1. Al2Cd2Te5 [C2]: r2SCAN+rVV10 ΔHf -0.53 eV per atom